* CsCl-type CsI [Pm-3m], at 0.5 GPa: SCAN calculated minimum vertical band gap 4.685 eV [expt.: CsI (Pm-3m) at ambient pressure: band gap 6.2 eV]
* Cu2ZnSnS2Te2 [No. 42], at p = 2 GPa: DFT (r2SCAN) a 7.990 Å, cell parameter along the b axis 8.156 Å, cell length c 11.44 Å, crystallographic density Dx 5.620 g/cm^3, average nearest-neighbour interatomic distance 2.392 Å, shortest Zn nearest-neighbour distance 2.364 Å
* zinc silicon nitride [No. 166], under uniaxial strain of +2.4% in the [0001] direction: DFT-PBEsol a 2.812 Å, cell length c 15.26 Å, crystallographic density Dx 5.793 g/cm^3, average nearest-neighbour interatomic distance 1.995 Å, shortest Si nearest-neighbour distance 1.918 Å, distance from Si to its farthest first-shell neighbor 1.918 Å
* YLuCuO2 [No. 107]: DFT-PBEsol incompressibility 85 GPa
* Cs2Sn2Cl5I [Amm2]: DFT-PBEsol softest optical mode frequency at q = 0 (negative if unstable) 10.89 cm^-1
* CdZnTe2 [Pmm2], -1% biaxial strain in the (001) plane: hybrid DFT (HSE06) calculated electronic band gap 1.74 eV
* InGa3P2Sb2 [P-4m2], -2% biaxial strain in the (001) plane: DFT (r2SCAN) strain-induced change in total energy 6.921 meV per atom, average in-plane stress (σxx + σyy)/2 (tensile > 0) -2.209 GPa
* InGaBAlP4 [Pm]: DFT (r2SCAN) softest optical mode frequency at q = 0 (negative if unstable) 67.44 cm^-1